Simulation summary

Within r²SCAN with spin–orbit coupling, p-type transport in Cu4In3AlSe8 (space group P1) (remark: The undoped crystal's own electrons and holes change the coefficient by 10 μV/K or more up to 10¹⁹ per cm³ at 600 K and up to 10²⁰ at 900 K, and the second set's often at heavier doping and lower temperature too. Those values, of which some even have their sign reversed, hang on the gap, and on giving electrons and holes the same relaxation time. r2SCAN usually makes a gap too narrow. HSE06 gives these bands a gap of 1.01 eV) is found to have a thermopower at 900 K for a doping level of 1e+19 cm⁻³ of 26 μV/K. Electrons in NaBa4B3N6 (space group Im-3m) was studied in HSE06 with spin–orbit coupling, where its maximum PF/τ at 300 K with a Seebeck coefficient of at least 100 μV/K in magnitude equals 4.0 ×10¹⁰ W/(m K² s) and its maximum PF/τ at 600 K with a Seebeck coefficient of at least 100 μV/K in magnitude equals 35 ×10¹⁰ W/(m K² s). Within r²SCAN+rVV10 with HSE06 band edges, Fm-3m PbSe(110) on C2/m As2Te3(201) (remark: this method missed its lab check) is found to have a valence band lineup (PbSe measured from As2Te3) of 0.38 eV and a conduction band lineup (PbSe measured from As2Te3) of -0.05 eV. CsAuH4 (space group C2/c) was studied in r²SCAN, where its gold electric field gradient (Vzz) equals 97.9 ×10²¹ V/m² and its EFG asymmetry parameter η at the Au site equals 0.01. Zirconium substituting for lanthanum (Zr_La) in LaCuSe2 (space group P2_1/c) was studied in DD-RSH-CAM (remark: further charges may be stable), where its (1+/0) defect level above the top of the valence band equals 1.45 eV and its (1+/0) defect level below the bottom of the conduction band equals 0.45 eV. a PtSe2/Bi2Te2Se heterobilayer was studied in r²SCAN+rVV10 with HSE06 band edges (remark: this method failed a lab check: barrier for holes), where its valence band lineup (Bi2Te2Se measured from PtSe2) equals 0.199 eV. Within HSE06 with spin–orbit coupling, electrons in LaTe2 (space group Pma2) is found to have a thermopower at 900 K for a doping level of 1e+20 cm⁻³ of 36 μV/K. La2MgPt2 (space group P4/mbm) was studied in r²SCAN, where its EFG asymmetry parameter η at the La site equals 0.15. Within r²SCAN+rVV10, niobium(III) iodide (NbI3) (space group C2/c) is found to have a shear modulus of 10.0 GPa, a Young's modulus of elasticity of 24.2 GPa, a Poisson's coefficient ν of 0.21, a crystallographic density Dx of 5.41 g/cc, a hydrostatic bulk modulus of 13.4 GPa and a universal anisotropy index A^U of 0.27. L21 Rh2NiSn was studied in r²SCAN, where its NN Rh–Ni separation equals 2.66 Å and its NN Rh–Sn separation equals 2.66 Å. C17H14N2O4 (space group P-1) was studied in r²SCAN+rVV10 shifted to the HSE06 gap, where its reciprocal dispersive power equals 11. Within r²SCAN, Sc6FeGa2 (space group P-62m) is found to have a mean spins by Hirshfeld partitioning (Fe) of 2.04 μB. 1L-ZrSe3 on a Bi(01-12) electrode was studied in r²SCAN+rVV10 (remark: the sheet didn't stay whole), where its interfacial separation d_int equals 3.124 Å and its vacuum level shift on adding the 2D layer equals 1.317 eV. Within HSE06, Si on Al's site in TlAlGeS3 (space group P21/m) (remark: further charges may be stable) is found to have a (1+/1−) defect level above the top of the valence band of 0.94 eV and a (1+/1−) defect level below the bottom of the conduction band of 0.17 eV. Within r²SCAN+U, NiV3O8 (space group P1) is found to have an rms displacement of O along the a axis at 298 K of 0.085 Å, an O rms displacement from equilibrium along b, ⟨u_b²⟩^(1/2), at 298 K of 0.082 Å and an rms displacement of O along c at 298 K of 0.083 Å. Ba6PtAg (space group P-31c) was studied in r²SCAN, where its barium electric field gradient (Vzz) equals -7.54 ×10²¹ V/m², its EFG asymmetry parameter η at the Ba site equals 0.31, its magnitude of the Ba quadrupole coupling constant equals 43.0 MHz, its maximum barium nuclear quadrupole resonance (NQR) frequency equals 21.9 MHz, its platinum electric field gradient (Vzz) equals 0.36 ×10²¹ V/m² and its EFG asymmetry parameter η at the Pt site equals 0.00. Mobile electrons in K2AgVS4 (space group Fddd) was studied in HSE06 with spin–orbit coupling, where its maximum S²σ/τ at 300 K equals 12 ×10¹⁰ W/(m K² s), its maximum S²σ/τ at 600 K equals 15 ×10¹⁰ W/(m K² s) and its maximum S²σ/τ at 900 K equals 15 ×10¹⁰ W/(m K² s). Within r²SCAN with spin–orbit coupling, As2Te2Se (space group R-3m) (remark: The undoped crystal's own electrons and holes change the coefficient by 10 μV/K or more up to 10¹⁸ per cm³ at 600 K and up to 10¹⁹ at 900 K, and the second set's often at heavier doping and lower temperature too. Those values, of which some even have their sign reversed, hang on the gap, and on giving electrons and holes the same relaxation time. r2SCAN usually makes a gap too narrow. HSE06 gives these bands a gap of 0.61 eV) is found to have an intrinsic Seebeck coefficient along the c axis at 300 K of 502 μV/K. FeRh6Pt (space group P-6m2) was studied in r²SCAN, where its platinum electric field gradient (Vzz) equals -0.70 ×10²¹ V/m² and its EFG asymmetry parameter η at the Pt site equals 0.38. Within r²SCAN, Pb2InGeS5 (space group Cmc2_1) is found to have a Fermi-level density of states g(EF) in the presence of SOC of 0.17 per eV per atom. Gadolinium substituting for silicon (Gd_Si) in beta-trisilicon tetranitride (space group P6_3/m) (under the most favorable growth conditions for the defect) was studied in r²SCAN with HSE06 band edges, where its energy of defect formation with the Fermi level at the gap centre equals 3.76 eV. Ca3ZnIn12 (space group P4/mmm) was studied in r²SCAN, where its E_hull equals 68 meV/atom. Within r²SCAN, Mo5Cr (space group Cmmm) is found to have a Néel temperature of 620 K, a mean-field transition temperature TMF of 684 K, a θCW of 299 K and a magnon energy bandwidth of 362 meV. Mn on Ga's site in Ga4AsP3 (space group P-43m) (in the growth that favours it most) was studied in r²SCAN with HSE06 band edges, where its energy of formation for net charge +1 with the electron chemical potential at the VBM equals 1.35 eV and its energy of formation for net charge 0 with the electron chemical potential at the VBM equals 1.27 eV. The 193Ir Mössbauer spectrum of Mg8Ir2Sn (space group Immm) was studied in r²SCAN, where its nuclear quadrupole splitting of Ir equals -1.53 mm/s, its iridium electric field gradient (Vzz) equals -9.82 ×10²¹ V/m² and its EFG asymmetry parameter η at the Ir site equals 0.26. A nitrogen vacancy defect (Vac_N) in MgB9N (space group R-3m) was studied in HSE06 (remark: further charges may be stable), where its (1+/0) defect level above the top of the valence band equals 1.93 eV and its (1+/0) defect level below the bottom of the conduction band equals 0.44 eV. Within r²SCAN with spin–orbit coupling, TiMnNi2Pt2Al2 (space group P-4m2) is found to have an orbital magnetic moment of titanium with spins along c of 0.005 Bohr magnetons, an orbital magnetic moment of manganese with spins along c of 0.017 Bohr magnetons, an orbital magnetic moment of platinum with spins along c of 0.013 Bohr magnetons, an orbital moment μL of Ti for spins parallel to the a axis of 0.043 Bohr magnetons and an orbital moment μL of Mn for spins parallel to the a axis of 0.028 Bohr magnetons. LaIrPd (space group Imma) was studied in r²SCAN, where its iridium electric field gradient (Vzz) equals -22.9 ×10²¹ V/m² and its EFG asymmetry parameter η at the Ir site equals 0.17. Lanthanum substituting for barium (La_Ba) in Ba2MgB6O12 (space group R-3) (under the most favorable growth conditions for the defect) was studied in r²SCAN with HSE06 band edges, where its energy of formation for net charge +1 with the electron chemical potential at the VBM equals -3.31 eV, its energy of formation for net charge 0 with the electron chemical potential at the VBM equals 2.62 eV, its energy of formation for net charge -1 with the electron chemical potential at the VBM equals 7.67 eV, its energy of formation for net charge -2 with the electron chemical potential at the VBM equals 14.56 eV and its energy of formation for net charge -3 with the electron chemical potential at the VBM equals 20.12 eV. Lanthanum substituting for barium (La_Ba) in Ba2SrSeO6 (space group Fm-3m) (under the most favorable growth conditions for the defect) was studied in r²SCAN with HSE06 band edges, where its energy of defect formation with the Fermi level at the gap centre equals 1.77 eV. The 193Ir Mössbauer spectrum of Ba3Ir2O9 (space group R-3c) was studied in r²SCAN, where its nuclear quadrupole splitting of Ir equals -0.11 mm/s, its iridium electric field gradient (Vzz) equals -0.68 ×10²¹ V/m² and its EFG asymmetry parameter η at the Ir site equals 0.00. Within r²SCAN with spin–orbit coupling, Co7Al3 (space group C2/m) is found to have a magnetic anisotropy constant K of 0.060 MJ/m³, a magnetocrystalline anisotropy energy of 0.0061 meV per magnetic atom, a μ₀H_K of 0.14 T, a hardness parameter κ of 0.25 and a theoretical maximum energy product of 104 kJ/m³.